Computed values

1. InGaAl4As6 [C222]: r2SCAN hole mass (harmonic mean over directions) 0.232 m_e
2. TiSiO4 [P2], +3.6% biaxial strain in the (001) plane: PBE (remark: doubtful) hole mass (harmonic mean over directions) 2.005 m_e
3. La4Y2O9 [C2/m], (001) biaxial strain, ε = -2.25%: PBE hole mass (harmonic mean over directions) 1.610 m_e
4. ordered AlSe0.75S0.25 [P3m1], fixed Ga4Se3S cell: r²SCAN+D3(BJ) hole mass (harmonic mean over directions) 0.490 m_e